Computed values

LDA predicts that a neutral Se vacancy (site 1 of 3) in NbW3S2Se6 (space group Imm2) (24-atom cell) has a density of states within about 0.4 eV of the Fermi energy of 0.215 states/eV per atom.